| Compound | Case | Functional | Remark | Harmonic vibrational wavenumber ν̃ [cm-1] |
|---|---|---|---|---|
| α-cristobalite SiO₂(101) surface with 4.9 single silanol groups per nm² | band of the bend of OH bonded to Hf and Si (one mode per cell) at the reacting site after the step Ge-O-H* + HfCl4 → Ge-O-HfCl3* + HCl (earlier: GeCl4 binds at O-H and loses Cl as HCl, then H2O replaces the grafted group's Cl with OH, releasing HCl (three times)), cell area 1.6 nm² | rev-vdW-DF2 | such values missed their lab check in r2SCAN+rVV10; the product may have lower forms | 1243 |